Computed values

Within HSE06, Sn2GeRuS4 (P1) is found to have a theoretical least direct gap of 1.90 eV.

CeTh4O10(1 0 5) (I4/mmm) was studied in r²SCAN, where its ionization potential equals 6.17 eV.

CaYInTe3 (P3m1) was studied in r²SCAN, where its density equals 5.07 g/cm³ and its cohesive energy equals 3.95 eV/atom.

Within r²SCAN+rVV10, Cu2HgSiTe2Se2 (C2) is found to have a density of 6.44 g/cm³, an energy above competing phases of 31 meV/atom and a cohesive energy of 3.25 eV/atom.

TlAgZn2Te4 (I-42m) was studied in a learned potential, on a structure that the potential relaxed and DFT didn't, where its volume by a learned potential, on a structure that it relaxed and DFT didn't equals 30.74 Å³ per atom, its formation energy by a learned potential, on a structure that it relaxed and DFT didn't equals -0.342 eV per atom and its energy above rivals by a learned potential, on a structure that it relaxed and DFT didn't equals 32 meV per atom.

LuZrPd6 (Fm-3m) was studied in r²SCAN, where its volume equals 16.2 Å³ per atom.

SnSe2 (R-3m) (carriers: electrons) was studied in PBEsol, with HSE06's band energies, where its electron mobility from full matrix elements, along the best axis equals 150 cm²/(V s), its electron mobility in the basal plane equals 150 cm²/(V s), its weighted electron mobility, the mobility times the density-of-states mass to the power 3/2 equals 87 cm²/(V s), its momentum relaxation time of electrons equals 26 fs, its size of the Seebeck coefficient with 10¹⁸ electrons per cm³, by that model equals 420 μV/K and its electrons' density-of-states mass on HSE06's bands equals 0.74 mₑ.

Within r²SCAN+rVV10, for the best-conducting or the mean polarisation, Ta5As4 (I4/m) (remark: above a zero of ε1 at 0.56 eV that is too damped to count) is found to have an energy of the lowest plasmon for the best-conducting or the mean polarisation of 21.30 eV.